Compound; Space group; Method; Energy of mixing from GaN and GaSb in the P63mc structure [meV/atom]
Ga3SbN2; Cmc21; LDA; 284.2